Calculations on MnNbN [P4/nmm, #129] with PBEsol yield a formation energy per atom of -0.8 eV atom⁻¹.

With r²SCAN+U, we obtain for Mn₂WO₄ [P2₁/c, #14] a formation energy per atom of -1.9 eV atom⁻¹.

Calculations on Ba2CrOsO6 [P63mc] with r2SCAN yield a formation energy per atom of -2.4 eV atom⁻¹.

Calculations on InAlSnO₅ [P2₁/c, #14] with r²SCAN+rVV10 yield a formation energy per atom of -2.3 eV atom⁻¹.